First-principles data

formula; case; theory; substitution energy [eV]
spinel Ni2GeO4; O-site Br, 1 in 16; r²SCAN; 5.08